crystal  symmetry  theory  result
CaLaMn2O6 (calcium lanthanum manganese oxide)  P21/m  r2SCAN+U  mean Bader effective charge QB of Ca 1.62 e; mean Bader effective charge QB of La 2.16 e; mean Bader effective charge QB of Mn 1.90 e; mean Bader effective charge QB of O -1.26 e
SrCdF4 (strontium cadmium fluoride)  I41/a  r²SCAN  n-type DOS effective mass 0.53 m0; effective density of states in the conduction band at 300 K 9.7e+18 cm^-3; ΔE to next CB 3.29 eV; hole eff. mass 4.0 m0; hole DOS mass mdh 11 m0; Nv at 300 K 9.6e+20 cm^-3
Ag2ZnMnO4 (silver zinc manganese oxide)  P2/m  r2SCAN+U  occupation n_2p per O atom 5.1; centroid of the occupied O 2p PDOS (E_VBM = 0) -3.90 eV
Y4SbTe3  Cmmm  r2SCAN+rVV10  tellurium 5s band centre (filled states only, Fermi level at zero) -12.93 eV; occupation n_5p per Te atom 4.5; tellurium 5p band centre (filled states only, Fermi level at zero) -4.62 eV
Ba3Ag4Zn4  Immm  r²SCAN  orbital-resolved DOS at EF for Ba 5d (eV⁻¹ per Ba atom) 0.90; orbital-resolved DOS at EF for Ag 4d (eV⁻¹ per Ag atom) 0.030; orbital-resolved DOS at EF for Zn 3d (eV⁻¹ per Zn atom) 0.005
intermetallic LaCu2Al  R-3m  r²SCAN  occupation n_5d per La atom 2.2; lanthanum 5d band centre (filled states only, Fermi level at zero) -2.09 eV; occupation n_4f per La atom 0.1; lanthanum 4f band centre (filled states only, Fermi level at zero) -1.87 eV; occupation n_3d per Cu atom 9.7; copper 3d band centre (filled states only, Fermi level at zero) -3.48 eV
Ca2Ir4Ga3Ge (calcium iridium gallium germanide)  P-4m2  r²SCAN  C11 179 GPa; C12 93.6 GPa; C13 122 GPa; C33 180 GPa; C44 31.6 GPa; C66 36.7 GPa
intermetallic CaAuCdIn  Cmc21  r²SCAN  Vzz at the In nucleus -5.78 ×10²¹ V/m²; quadrupole asymmetry parameter for indium 0.60; magnitude of the In quadrupole coupling constant 108 MHz; position of the highest-frequency peak in the indium NQR spectrum 17.5 MHz